Computed values

Within rev-vdW-DF2, the reaction Ru(CH3)Cp(CO)2* → RuCp(CO)2* + CH3* on Ru(0001) precovered with 1.9 (Cp) per nm² (slab area 1.59 × 10⁻¹⁴ cm² per cell) is found to have a breaking Ru-C bond distance at the TS of 2.46 angstrom, a magnitude of the TS imaginary frequency with the slab atoms held fixed of 365 cm^-1, a net Bader charge of the adsorbate at the transition state of -1.24 e and a ZPE correction to Ea,fwd of -0.10 eV. A C atom (bonded to 2 H, O and C) of intact adsorbed EtOH on hydroxylated monoclinic HfO2(-111), with 2.3 terminal OH, 2.3 bridging OH and 2.3 H2O per nm² (coverage 0.76 per nm²) was studied in HSE06 ΔSCF on r2SCAN+rVV10 geometries (remark: not checked against measurements), where its C 1s binding energy shift relative to the C bonded to 2 H, O and C in ethanol vapor equals -0.34 eV. Within HSE06, an N vacancy near the interface of SiO2 on the polar faces of Al0.25Ga0.75N (0.7 Å into the Al0.25Ga0.75N from interface 2, the N face, (000-1), of Al0.25Ga0.75N against SiO2, at a site bonded to 1 Al + 2 Ga + 1 Si, Fermi level at the VBM of Al0.25Ga0.75N, against N2 molecules) (remark: one site in one model; the defect moves or rebonds away from this site; includes a wider rearrangement of the stack; not checked against measurements) is found to have an E_form(q = +3) of -2.95 eV. The band of the C-C stretch of CH2 bonded to two C (mixed with the skeletal bend at CH2 bonded to two C; C-C stretch of CH2 bonded to C and N; one mode per cell) at the reacting site after the step O-H* + SiMe3(NC4H8) → O-SiMe2(NC4H8)* + CH4 on α-cristobalite SiO2(101) with 4.9 single silanols per nm² (1.6 nm² cell) was studied in PBEsol (remark: not checked against measurements; the product may have lower forms), where its infrared intensity I⊥ (per cell, field perpendicular to the surface plane) equals 29 km/mol. Within HSE06-D3(BJ)//r2SCAN+rVV10, the ligand transfer F* + AlCl(CH3)2 → CH3* + AlFCl(CH3), which hands CH3 to a top Al atom (originally bonded to 2 O and 2 F; already with 1 CH3 in place of as many F) on F-terminated α-Al₂O₃(0001) (10.2 F/nm²) (periodic surface cell, 1.37 nm² in area) (remark: not checked against measurements; the ligand ends on another atom; the starting surface has a lower form) is found to have an energy of reaction between the separated reactants and the separated products of -0.26 eV and an energy to desorb the gaseous product of 0.07 eV. Within r2SCAN+rVV10, an O atom (in C2H5O; bonded to C, and to 2 Y of the surface) of reacted EtOH (split into C2H5O (on Y) and H (on O)) on pristine bixbyite-type Y₂O₃(111) (0.52 nm⁻² coverage) (remark: other products may be lower) is found to have an O–C bond length of 1.41 angstrom, a smallest r(O–Y) to a substrate atom of 2.40 angstrom, a longest O–Y bond length to the surface of 2.43 angstrom and a z coordinate relative to the highest non-hydrogen atom of the slab without adsorbate of 0.4 angstrom. Within PBEsol on HSE06 geometries, Ga on Zr's site next to Ta on Zr's site in monoclinic ZrO2 in P21/c (charge -1, spin 1/2, about C1 symmetry, nucleus: O with 1 Ta at 2.03 Å and 2 Zr at 2.09 to 2.12 Å, 2.03 Å from the atom with the most spin) is found to have a Fermi contact hyperfine coupling a_iso of ¹⁷O of 3.66 MHz, an anisotropic part b of the ¹⁷O hyperfine interaction (A∥ = a_iso + 2b) of -3.27 MHz, an e²qQ/h for ¹⁷O of 2.17 MHz and a Voronoi atomic spin population ρ of 0.043 electrons. Within ωB97X-D3(BJ), gaseous Mo(CO)5(PH3)⁻ (doublet, in loosely held pieces, anion of: pentacarbonyl(phosphine)molybdenum) is found to have a zero-point energy correction of 1.766 eV.